## amorphous 1:3:2 indium-gallium-zinc oxide, O atom (bonded to 1 In, 1 Ga and 1 Zn; 2.38 Å from the defect) at an O vacancy holding one H (charge -1; as H on metal; the missing O was bonded to 1 In, 1 Ga and 2 Zn; nearest metals Zn at 1.4 Å, Ga at 1.6 Å, Zn at 2.3 Å, In at 2.4 Å and Ga at 3.4 Å)
r2SCAN results
remark: such values missed their lab check; a learned potential made the glass; it may ionize in a larger cell; metals trap two of the electrons, and in HSE06 such forms are almost never as stable as charge +1
nuclear quadrupole coupling constant C_Q of ¹⁷O: 5.77 MHz
electric field gradient asymmetry parameter: 0.49

## single Cu adatom at an Al-substituted close-packed step of Cu(100), with every second edge atom replaced by Al
RPBE results
remark: the same calculation in r2SCAN+rVV10 missed its lab check on metal adatoms; the added element's arrangement is assumed
step-foot adsorption energy, E_ads = E(slab+atom) − E(slab) − E(atom): -2.815 eV

## w-AlN:Er with Er at 50% of cation sites, stress-free, Al₂₄Er₂₄N₄₈ SQS supercell, one configuration
r2SCAN results
remark: not checked against measurements
a: 3.489 Å
unit-cell parameter c: 5.156 Å

## outward hopping of C at the Si termination of TaSi₂(10-12), initial state: most stable subsurface site down to 2.15 Å, final state: most stable surface site, 1.0 C atoms nm⁻²
BEEF-vdW + harmonic transition-state theory on rescaled rev-vdW-DF2 geometries and vibrations results
remark: not checked against measurements
log10 of the rate coefficient in 1/s at 200 °C: 7.2
log10 of the rate coefficient in 1/s at 300 °C: 8.2
log10 of the rate coefficient in 1/s at 400 °C: 8.9

## dissociation of adsorbed Mo(CH₂CCH₂) into Mo* and CH₂CCH₂* on Mo(321)
harmonic transition-state theory on rev-vdW-DF2 results
remark: this method missed its lab check on barriers
log10 of the forward rate constant in s⁻¹ at 200 °C: 2.9
log10 of the forward rate constant in s⁻¹ at 300 °C: 4.6
log10 of the forward rate constant in s⁻¹ at 400 °C: 5.8
log10 of the reverse rate constant in s⁻¹ at 300 °C, per site at unit coverages: 4.5

## amorphous ternary oxide containing indium and zinc in a mole ratio of 1 to 2, O atom (bonded to 2 In and 2 Zn; 3.21 Å from the defect) at an O vacancy (charge 0; the missing O was bonded to 4 In; nearest metals In at 1.7 Å, In at 1.8 Å, In at 2.5 Å, Zn at 2.9 Å and In at 2.9 Å)
r2SCAN results
remark: such values missed their lab check; a learned potential made the glass; includes a lasting rearrangement of the glass
nuclear quadrupole coupling constant C_Q of ¹⁷O: 2.37 MHz
electric field gradient asymmetry parameter: 0.55

## monoclinic indium gallium zinc oxide (No. 10), Li_Zn–W_In center, Ga and Zn ordered in rows, charge +2, on the In site with 6 O at 2.15 to 2.21 Å, atom: Li with 5 O at 1.95 to 2.22 Å, part of the defect
HSE06 ΔSCF on r²SCAN geometries results
remark: such values missed their lab check, which had only other elements
Li 1s core-level binding energy shift relative to substitutional Li on the Zn site in charge state -1: 0.96 eV

## S substituting for Sc at the Σ5 (210)[001] symmetric tilt grain boundary in L1_2-Al₃Sc, one solute per 1.12 nm² of boundary area
RPBE results
remark: not checked against measurements; a lower, rearranged form isn't counted
ΔW_sep per solute atom (Rice-Wang), solute at the most stable site of either fracture surface, negative for embrittlement: -1.27 eV

## HCOF⁺ → O⁺ + CHF in the gas phase
ωB97M-V//ωB97X-D3(BJ) results
remark: not checked against measurements
fragmentation energy at 0 K: 9.56 eV

## an O vacancy near the interface of Al2O3 on 4H-SiC(0001), 2.9 Å into the amorphous Al2O3 from interface 1, the Si face, (0001), of 4H-SiC against Al2O3, at a site bonded to 3 Al
HSE06 results
remark: one site in one model; this method missed its lab check
isotropic Al-27 hyperfine coupling constant of the atom with the largest spin density, charge state +1: 572.2 MHz

## 3C-carborundum (No. 216), I_C, charge +3, defect conc. 1E20 cm-3, w/o free-carrier scattering
r²SCAN + T-matrix and Boltzmann transport results
remark: this method missed its lab check on dopants that give free carriers; the defect's scattering is probably a little low; may not be converged in the phonon mesh
relative reduction in κ_ph (300 K): 66 %
increase in inverse thermal conductivity at 300 K: 3.8 m K/kW

## shorted parallel-plate capacitor made of (0001)-oriented WZ Al₀.₆₇Sc₀.₃₃N and (111)-oriented, titanium-terminated TiN electrodes, 8 cation planes thick, ordered alloy with zigzag chains of the rarer cation, rock-salt TiN strained to fit the film, abrupt single-domain model, with 1/3 N removed for each outermost cation at its top interface, polarized away from the top interface, at the interface that the polarization points toward
r²SCAN+rVV10 results
remark: not checked against measurements; the electrode is strained by up to 5.6%
area-normalised count of contacts from film scandium to electrode titanium: 25.3 per nm²
minimum d(Sc–Ti) across the interface (film Sc, electrode Ti): 2.77 Å
average Sc–Ti contact length (Sc in the film, Ti in the electrode): 3.69 Å
area-normalised count of contacts from film aluminum to electrode titanium: 21.7 per nm²
minimum d(Al–Ti) across the interface (film Al, electrode Ti): 3.00 Å
average Al–Ti contact length (Al in the film, Ti in the electrode): 3.02 Å

## gas-phase oxidative addition Mo(CH2CHCH2)Cp(CO) + HCl → MoH(CH2CHCH2)CpCl(CO)
transition-state theory with Eckart tunneling on ωB97M-V//ωB97X-D3(BJ) results
remark: this method missed its lab check on rates; part of the path wasn't followed, so the barrier may be higher; overstated, as the saddle lies below the reactants; may be far slower at low pressure
common logarithm of the limiting high-pressure reaction probability per collision at 100 °C: 0.0
common logarithm of the limiting high-pressure reaction probability per collision at 200 °C: -0.1
common logarithm of the limiting high-pressure reaction probability per collision at 300 °C: -0.4
common logarithm of the limiting high-pressure reaction probability per collision at 400 °C: -0.8

## hexagonal ruthenium metal (No. 194), Ag_Ru
LAK + defect scattering theory results
Tr(Δρ_0)/(3c) (c → 0): 4.85 μΩ cm per at.%

## a-SiO₂ (4.1 OH/nm²), reaction OH* + FC6H4NH2 → C6H5FN* + H2O, surface cell area 1.45 nm², p = 10 Pa
transition-state theory on HSE06-D3(BJ)//r²SCAN+rVV10 results
remark: not checked against measurements; one patch of a glass that a learned potential made; the slab has a lower form
Arrhenius activation energy for product desorption into the gas phase at 250 °C: 0.40 eV
log10(k_des/s⁻¹) of the gaseous product at 250 °C: 12.1

## F-transfer step from adsorbed SiF(CH₃)₂ to the W(110) surface, SiF(CH₃)₂* → Si(CH₃)₂* + F*
rev-vdW-DF2 results
remark: not checked against measurements
ΔE_rxn (species adsorbed separately): 0.08 eV

## a-Al₂O₃ (7.2 OH/nm²), reaction SnCl4 → SnCl3* + Cl*, surface cell area 1.11 nm², p = 10 Pa
transition-state theory on rev-vdW-DF2//r²SCAN+rVV10 results
remark: this method missed its lab check on sticking probabilities; one patch of a glass that a learned potential made; other bonds change too; the slab has a lower form; with estimated vibrations
decadic logarithm of the rate coefficient in s⁻¹ for reaction out of the adsorbed state at 250 °C: 6.9

## Al(111) with 0.9 I per nm² on its terrace, etch step *AlI + *I → AlI2(g) (the Al is an adatom, and takes I from the terrace), 1.10 nm² cell
r²SCAN+rVV10 results
remark: not checked against measurements; the open-shell product is less sure
reaction energy to the separated products: 2.14 eV
energy of the desorbed gaseous product relative to its adsorbed state: 2.43 eV

## O vacancy in the vicinity of the a-InGa₃Zn₂O₈/a-HfO₂ interface, site in the amorphous InGa₃Zn₂O₈ film, 0.7 Å off interface 1, bonds to 1 gallium, 1 hafnium and 1 zinc
HSE06 results
remark: one site in one model; shallow levels aren't counted; a nearby site is lower; a lower state of another sort isn't counted; a lower structure may be missing
charge state stable throughout the band gap of amorphous InGa₃Zn₂O₈: 2 e

## amorphous 1:1:2 indium-gallium-zinc oxide, In atom (bonded to 6 O at 2.09 to 2.34 Å), pristine, quenched model 1
r²SCAN with semicore states results
remark: such values missed their lab check, which had only other elements; a learned potential made the glass
¹¹⁵In quadrupole coupling C_Q (eQV_zz/h): -157 MHz

## hexagonal cobalt metal (No. 194), under [0001] uniaxial compressive stress
PBEsol results
true compressive stress at 12% compression: 50.9 GPa
true compressive stress at 14% compression: 55.6 GPa
true compressive stress at 16% compression: 57.8 GPa
true compressive stress at 17% compression: 57.2 GPa
true compressive stress at 18% compression: 54.0 GPa

## gaseous Ta(NEt2)2⁻, triplet, anion of: bis(diethylamido)tantalum
ωB97M-V//ωB97X-D3(BJ) results
remark: the singlet is spin-contaminated, so the true gap is probably about twice this; a ground state's spin is unsure
electronic energy of the singlet state with respect to the triplet state: 0.33 eV

## tetragonal CaNi₂P₂ (No. 139), r2SCAN-relaxed structure
PBEsol results
average Fermi velocity: 5.35 ×10⁵ m/s

## gaseous RuOBr, name: bromooxoruthenium
ωB97M-V//ωB97X-D3(BJ) results
remark: a ground state's spin is unsure
electronic energy of the doublet relative to the quartet: -0.02 eV

## NH₂/NH-terminated β-Si₃N₄(0001) (6.0 NH₂ nm⁻², 6.0 NH nm⁻²), band of the bend of NH bonded to two Si (the lower in wavenumber of 2 such; one mode per cell) at the reacting site after the step N-H* + MoF6 → N-MoF5* + HF, simulation cell of 1.5 nm²
r²SCAN+rVV10 results
remark: such values missed their lab check in r2SCAN+rVV10; the product may have lower forms
harmonic vibrational frequency: 743 cm-1

## the gas-phase reaction SiCl3N(CH3)2 → CH3NCH2 + SiHCl3
r²SCAN+rVV10//PBE0-D3(BJ) results
remark: the same calculation in ωB97M-V missed its lab check on main-group barriers
activation enthalpy at 298 K (one step): 301.2 kJ mol⁻¹

## gaseous TaCl3(OMe)⁻, singlet, anion of: trichloro(methoxo)tantalum
ωB97X-D3(BJ) results
ZPVE: 1.226 eV

## perovskite CaTiO3 with 7 Sn for Ti in 8 formula units, one quasi-random cell, stress-free, space group P-1, pseudocubic axes a ≤ b ≤ c
PBEsol results
remark: the same calculation in PBEsol on the r2SCAN+rVV10 structure missed its lab check
optical dielectric constant along the a axis: 4.51
high-frequency dielectric constant along b: 4.56
optical permittivity ε_∞ along c: 4.54

## gaseous IrCl4⁺, singlet, cation of: iridium tetrachloride
ωB97X-D3(BJ) results
net Hirshfeld charge on the Ir atom: 0.53 e
Hirshfeld (stockholder) charge of each Cl atom: 0.12 e

## Si2Cl6 adsorbed on hydroxylated monoclinic HfO2(-111), with 2.3 terminal OH and 2.3 bridging OH per nm², coverage 0.76 per nm², intact
ωB97M-V//r²SCAN+rVV10 results
remark: not checked against measurements; partly dissociated, with a bond stretched by over 18%; at best metastable, as a reacted form is lower in r2SCAN+rVV10
adsorption energy E_ads (negative = exothermic): -2.09 eV

## gas-phase dissociative ionization e⁻ + MoCl(PMe3) → Mo(PMe3)⁺ + Cl + 2 e⁻
B2GP-PLYP-D3(BJ)//ωB97X-D3(BJ) results
remark: not checked against measurements
thermochemical threshold E_th(0 K): 9.90 eV

## AlN(0001), with NH2 on three in four of the top Al atoms and NH3 on the rest, carrying the product of N-H* + Ru(EtCp)2 → N-Ru(EtCp)* + EtCpH, reaction Ru(EtCp)* + H2 → RuH* + EtCpH, supercell area of 1.00 nm²
HSE06-D3(BJ)//r²SCAN+rVV10 results
remark: not checked against measurements; a structure isn't fully relaxed; the polar slab has an unscreened field; the precursor's own reaction is doubtful; the reference surface relaxed to a lower form
ΔE, separated reactants → separated products: 3.14 eV
energy cost of desorbing the volatile by-product: 2.16 eV